Simulation summary

| Compound | Theory | Result |
|---|---|---|
| cubic calcium pyrotantalate (100) grown on monoclinic gadolinium tantalate (001) | r2SCAN+rVV10 | work of separation 1.58 J/m²; shortest distance across 1.98 Å; interface dipole -0.67 eV |
| cubic iridium triantimonide (110) grown on rhombohedral rubidium iodate (11-20) | r2SCAN+rVV10 | shortest distance across 2.25 Å |